Calculated properties

Within HSE, Sr₂Ag₂PAs [#187] (at 1 GPa) is found to have an average volume per atom of 24 Å³/atom.